Calculated properties

| Compound | Case | Method | Remark | Binding energy against the free atom (positive if bound) [eV] |
|---|---|---|---|---|
| single iridium adatom on bare TiN(111) ending in Ti | unreacted with the surface | r2SCAN+rVV10 | this method missed its lab check; the program warned about an electronic state; the slab's magnetism may be an artefact | 7.86 |
| single Ti adatom on Si(111), with one CH3 on each top Si atom | unreacted with the surface | r2SCAN+rVV10 | this method missed its lab check; an atom lies within the surface | 2.19 |
| single In adatom on α-cristobalite SiO2(101) with 4.9 single silanols per nm² | unreacted with the surface | HSE06+D3(BJ)//r2SCAN+rVV10 | the same calculation in r2SCAN+rVV10 missed its lab check | 0.76 |
| lone Rh ad-atom on Cu(100) | unreacted with the surface | PBEsol | the same calculation in r2SCAN+rVV10 missed its lab check | 4.86 |
| a single In adatom on bare α-Al2O3(0001) | unreacted with the surface | rev-vdW-DF2 | the same calculation in r2SCAN+rVV10 missed its lab check | 1.59 |
| single adatom of Ag on a one-layer-thick MoS2 sheet | unreacted with the surface | PBEsol | the same calculation in r2SCAN+rVV10 missed its lab check | 0.82 |